Computed values

PET-OMat-S (machine-learned potential) run on Rb5AuI4 (rubidium gold iodide) (space group No. 139), +1% (001) biaxial strain finished: E(ε) − E(0) = 0.716 meV atom⁻¹, average in-plane stress (tensile positive) = 0.217 GPa
PET-OMAD-S (machine-learned potential) run on A15 trichromium silicide, -2% (111) biaxial strain finished: E(ε) − E(0) = 13.95 meV atom⁻¹, average in-plane stress (tensile positive) = -10.50 GPa
SevenNet-0 (machine-learned potential) run on InAl2NAs2 (space group I-4m2), +2% biaxial strain in the (001) plane finished: E(ε) − E(0) = 4.068 meV atom⁻¹, average in-plane stress (tensile positive) = 1.823 GPa
r2SCAN+rVV10 run on zinc oxide (space group No. 216), ε_[110] = -0.8%, uniaxial finished: E(ε) − E(0) = 0.269 meV atom⁻¹, tension-positive uniaxial stress = -0.869 GPa
PBEsol run on Ba2Cu3AgO4 (space group C2/m), +1% uniaxial strain along [010] finished: E(ε) − E(0) = 0.409 meV atom⁻¹, tension-positive uniaxial stress = 0.784 GPa
r2SCAN run on Mg3Zn3S2Te3Se (space group No. 8), ε_[010] = -2%, uniaxial finished: E(ε) − E(0) = 2.091 meV atom⁻¹, tension-positive uniaxial stress = -1.287 GPa
LDA run on Cd2Zn3S2Se3 (space group No. 44), +1% (001) biaxial strain finished: E(ε) − E(0) = 0.982 meV atom⁻¹, average in-plane stress (tensile positive) = 0.689 GPa
PET-OMAD-S (machine-learned potential) run on In4BiSb2Se (space group No. 121), +2% (100) biaxial strain finished: E(ε) − E(0) = 4.016 meV atom⁻¹, average in-plane stress (tensile positive) = 0.873 GPa
GFN1-xTB (tight binding) run on ordered Ge0.75Si0.25 (space group No. 160), +2% (0001) biaxial strain finished: E(ε) − E(0) = 8.174 meV atom⁻¹, average in-plane stress (tensile positive) = 2.655 GPa
PBEsol run on CaCdZn2S4 (calcium cadmium zinc sulfide) (space group No. 38), ε_[100] = +1.5%, uniaxial finished: E(ε) − E(0) = 0.947 meV atom⁻¹, tension-positive uniaxial stress = 0.873 GPa
r2SCAN run on Ta-Pd compound Ta3Pd2 (space group No. 139), -1% (001) biaxial strain (remark: doubtful) finished: E(ε) − E(0) = 3.230 meV atom⁻¹
r2SCAN-L run on InGaAsP (space group P-4m2), -1.5% uniaxial strain along [001] finished: E(ε) − E(0) = 2.005 meV atom⁻¹, tension-positive uniaxial stress = -1.047 GPa
PET-MAD-S 1.6 (machine-learned potential) run on Cd3Zn2STe4 (space group No. 8), -3.6% equibiaxial strain in (010), other strain components zero finished: E(ε) − E(0) = 27.22 meV atom⁻¹, average in-plane stress (tensile positive) = -4.313 GPa
r2SCAN+D3(BJ) run on W2SnS3Se3 (space group No. 8), -1.6% (001) biaxial strain finished: E(ε) − E(0) = 7.052 meV atom⁻¹, average in-plane stress (tensile positive) = -3.466 GPa
HSE06 run on In5Ga2Sb3As4 (space group No. 160), ε_[0001] = -1.2%, uniaxial finished: E(ε) − E(0) = 1.183 meV atom⁻¹, tension-positive uniaxial stress = -1.057 GPa
WC run on Li4CuNBrCl (space group No. 44), -0.5% (010) biaxial strain finished: E(ε) − E(0) = 0.291 meV atom⁻¹, average in-plane stress (tensile positive) = -0.575 GPa
SevenNet-0+D3(BJ) (machine-learned potential) run on MgGeO3 (space group P21/m), +1.2% biaxial strain in the (001) plane finished: E(ε) − E(0) = 2.409 meV atom⁻¹, average in-plane stress (tensile positive) = 2.646 GPa
PBEsol run on CsRbSbF5 (space group Amm2), +0.8% biaxial strain in the (100) plane finished: E(ε) − E(0) = 0.186 meV atom⁻¹, average in-plane stress (tensile positive) = 0.180 GPa
SevenNet-0 (machine-learned potential) run on TiPdGe (titanium palladium germanide) (space group No. 189), +3.6% (0001) biaxial strain finished: E(ε) − E(0) = 9.527 meV atom⁻¹, average in-plane stress (tensile positive) = 2.389 GPa
PET-OMat-S (machine-learned potential) run on low-pressure magnesium boron nitride, +1.6% equibiaxial strain in (10-10), other strain components zero finished: E(ε) − E(0) = 4.700 meV atom⁻¹, average in-plane stress (tensile positive) = 3.578 GPa
r2SCAN run on K3Zn2F7 (space group I4/mmm), +1.6% biaxial strain in the (100) plane finished: E(ε) − E(0) = 2.673 meV atom⁻¹, average in-plane stress (tensile positive) = 1.791 GPa
r2SCAN run on zinc-blende aluminum arsenide, -2% (111) biaxial strain finished: E(ε) − E(0) = 10.23 meV atom⁻¹, average in-plane stress (tensile positive) = -3.683 GPa
PBEsol+D3 run on LaGeN2F (space group Cmcm), -2.4% uniaxial strain along [100] finished: E(ε) − E(0) = 3.303 meV atom⁻¹, tension-positive uniaxial stress = -2.939 GPa
vdW-DF run on monoclinic indium germanate, +1% (001) biaxial strain finished: E(ε) − E(0) = 1.251 meV atom⁻¹, average in-plane stress (tensile positive) = 1.428 GPa
PBEsol run on InS (space group Pnnm), +1% biaxial strain in the (001) plane, other dimensions held finished: E(ε) − E(0) = 1.450 meV atom⁻¹, average in-plane stress (tensile positive) = 0.974 GPa
r2SCAN+rVV10 run on MoN2F4 (space group No. 2), +1.6% strain along the [100] axis, no transverse cell relaxation (remark: doubtful: a control may not isolate what it is meant to, or may not be quite as described) finished: E(ε) − E(0) = 1.712 meV atom⁻¹, tension-positive uniaxial stress = 2.205 GPa
PET-OMAD-S (machine-learned potential) run on γ-TaNO, +2.4% (100) biaxial strain finished: E(ε) − E(0) = 16.13 meV atom⁻¹, average in-plane stress (tensile positive) = 8.046 GPa
PBEsol run on moganite (SiO2) (space group C2/c), +3% biaxial strain in the (100) plane, other dimensions held finished: E(ε) − E(0) = 3.073 meV atom⁻¹, average in-plane stress (tensile positive) = 1.176 GPa
r2SCAN run on Ca3S2Te (space group No. 164), -2.25% equibiaxial strain in (0001), other strain components zero finished: E(ε) − E(0) = 11.22 meV atom⁻¹, average in-plane stress (tensile positive) = -3.092 GPa
PBEsol run on bismuth dioxide (space group No. 15), ε_[001] = +3%, uniaxial finished: E(ε) − E(0) = 3.186 meV atom⁻¹, tension-positive uniaxial stress = 1.954 GPa
rigid-ion Morse (force field) run on titanium orthosilicate (space group No. 216), +3% equibiaxial strain in (001), other strain components zero finished: E(ε) − E(0) = 24.28 meV atom⁻¹, average in-plane stress (tensile positive) = 6.107 GPa
BEEF-vdW run on Pb2Hg4Se3S3 (space group No. 1), +1% (001) biaxial strain (remark: doubtful: it relaxed to a cell whose proportions differ from the given one's by over 8%) finished: E(ε) − E(0) = 0.166 meV atom⁻¹, average in-plane stress (tensile positive) = 0.087 GPa